| compound | space group | theory | result |
|---|---|---|---|
| CuLuSSe | C2/m | HSE | calculated minimum direct band gap 2.232 eV |
| GaAuPdBa | R3m | optPBE-vdW | volume per atom 25 Å³ per atom |